Calculated properties

K2RaSnPo4 (I-42m)
functional: r²SCAN+rVV10
electron effective mass in the ab plane: 0.36 m0
electron mass parallel to the c-axis: 0.31 m0

Ag5CeRa2S6 (C2/m, #12)
functional: r²SCAN
electron eff. mass (3° off the (100) normal): 1.2 m0
effective electron mass in the b direction: 1.4 m0
me* (3° from [001]): 2.1 m0

Cu2Zn(SO3)2·2H2O (P21/c, #14)
functional: r²SCAN
electron eff. mass (15° off the (100) normal): 1.1 m0
effective electron mass in the b direction: 1.2 m0
me* (15° from [001]): 1.7 m0

Cs3Te6TmY2 (C2/m, #12)
functional: r²SCAN+rVV10
effective electron mass in the b direction: 0.41 m0
electron mass parallel to the a-axis: 0.42 m0
electron effective mass perpendicular to the ab plane: 0.60 m0

AuPSi (R3m, #160)
functional: r²SCAN
electron effective mass in the ab plane: 0.17 m0
electron mass parallel to the c-axis: 0.16 m0

Cs2GeOSSe (C2/m, #12)
functional: r²SCAN+rVV10
me* (8° from [001]): 0.30 m0
electron eff. mass (8° off the (100) normal): 0.52 m0
effective electron mass in the b direction: 0.81 m0

CsTlTe2 (I4/mcm)
functional: r²SCAN+rVV10
electron effective mass in the ab plane: 0.29 m0
electron mass parallel to the c-axis: 0.27 m0

CaCs2S4Zn2 (C2/m, #12)
functional: r²SCAN+rVV10
effective electron mass in the b direction: 0.24 m0
me* (2° from [001]): 0.60 m0
electron eff. mass (2° off the (100) normal): 0.84 m0

Cl6NaPu2 (P42/mnm, #136)
functional: r²SCAN+rVV10
electron effective mass in the ab plane: 26 m0

AgNaRbSb (P21/m, #11)
functional: r²SCAN+rVV10
effective electron mass in the b direction: 0.14 m0
effective electron mass at 6° to the a direction: 0.71 m0
electron effective mass along a direction 6° from the reciprocal axis c*: 0.80 m0

Cl5KTl2V (Immm, #71)
functional: r²SCAN+U+rVV10
electron mass parallel to the a-axis: 1.5 m0
effective electron mass in the b direction: 1.9 m0
electron mass parallel to the c-axis: 2.7 m0

F6LiMo (C2/m, #12)
functional: r²SCAN+U
effective electron mass in the b direction: 7.6 m0
electron effective mass along a direction 2° from the reciprocal axis c*: 12 m0
effective electron mass at 2° to the a direction: 29 m0

C7H3Br2NO (P-1, #2)
functional: r²SCAN+rVV10
electron effective mass along a direction 18° from [1−10]: 4.1 m0
electron effective mass along a direction 12° from [11−1]: 6.3 m0
electron effective mass along a direction 18° from [101]: 19 m0

Gd2O6W (P2/c, #13)
functional: r²SCAN
electron effective mass along a direction 2° from [10−1]: 4.4 m0
effective electron mass in the b direction: 5.5 m0
electron effective mass along a direction 21° from [101]: 8.2 m0

Rb2UI4F2 (C2/m)
functional: r²SCAN+U
effective electron mass in the b direction: 50 m0

Cl6IrK2Na (I4/m, #87)
functional: r²SCAN+rVV10
electron effective mass in the ab plane: 1.4 m0
electron mass parallel to the c-axis: 0.78 m0

Br8Cs2Mn3 (C2/m, #12)
functional: r²SCAN+U+rVV10
effective electron mass in the b direction: 0.39 m0
electron mass parallel to the a-axis: 0.49 m0
electron effective mass perpendicular to the ab plane: 0.52 m0

Mg5SeS4 (I4/mmm)
functional: r²SCAN
electron effective mass in the ab plane: 0.36 m0
electron mass parallel to the c-axis: 0.37 m0

Cm2PoS2 (P-3m1)
functional: r²SCAN+rVV10
electron effective mass in the ab plane: 1.3 m0
electron mass parallel to the c-axis: 1.6 m0

AlFeO6Y2 (P21/c, #14)
functional: r²SCAN+U
electron effective mass along a direction 3° from the reciprocal axis c*: 12 m0
effective electron mass in the b direction: 19 m0
effective electron mass at 3° to the a direction: 20 m0

ErH3O12S3-II
functional: r²SCAN
effective electron mass at 11° to the a direction: 1.3 m0
effective electron mass in the b direction: 2.8 m0
electron effective mass along a direction 11° from the reciprocal axis c*: 3.5 m0

monoclinic praseodymium scandium borate
functional: r²SCAN
electron effective mass along a direction 4° from [10−1]: 4.3 m0
electron eff. mass (24° off the (100) normal): 21 m0
effective electron mass in the b direction: 24 m0

Ba2C6MgN6O6 (R-3, #148)
functional: r²SCAN
electron effective mass in the ab plane: 1.9 m0
electron mass parallel to the c-axis: 2.9 m0

C3H8N2S2 (P21/c, #14)
functional: r²SCAN+rVV10
electron effective mass perpendicular to the bc plane: 1.1 m0
effective electron mass in the b direction: 1.2 m0
electron mass parallel to the c-axis: 5.5 m0